Simulation summary

Ga2Sb2Te5 (No. 156) by r2SCAN+rVV10 -> density 5.90 g/cm³, energy above competing phases 16 meV/atom, cohesive energy 2.93 eV/atom
CaMgSn (No. 129) by r²SCAN -> density 3.69 g/cm³, energy above competing phases 24 meV/atom, cohesive energy 2.98 eV/atom
RbLiBeF4 (P63) by r2SCAN+rVV10 -> density 2.99 g/cm³, energy above competing phases 1 meV/atom, cohesive energy 4.77 eV/atom
BaPb2P2 (No. 194) by r2SCAN+rVV10 -> density 6.15 g/cm³, energy above competing phases 46 meV/atom, cohesive energy 3.69 eV/atom
In2Zr3S8Br2 (No. 12) by r2SCAN+rVV10 -> density 4.15 g/cm³, cohesive energy 4.79 eV/atom
YIrSe3 (Cmcm) by r²SCAN -> density 8.35 g/cm³, energy above competing phases 79 meV/atom, cohesive energy 4.97 eV/atom
TcSeS (No. 216) by r²SCAN -> density 6.10 g/cm³, energy above competing phases -3 meV/atom, cohesive energy 4.59 eV/atom
Pb(OH)2 (Fdd2) by r2SCAN+rVV10 -> density 6.39 g/cm³, cohesive energy 3.81 eV/atom; vs experiment: Pb(OH)2 (phase not stated): density 5.69 g/cm³
Li7Ba2Au (R3m) by r2SCAN+rVV10 -> density 3.03 g/cm³, cohesive energy 2.08 eV/atom
Pt4ZnGaSi (No. 123) by PBEsol -> density 15.15 g/cm³, states at Fermi level 0.25 per eV per atom
Cd5Ti7SnO20 (No. 1) by r²SCAN -> density 5.91 g/cm³, energy above competing phases 88 meV/atom, cohesive energy 5.51 eV/atom
TlFeVS4 (No. 23) by PBEsol -> density 4.47 g/cm³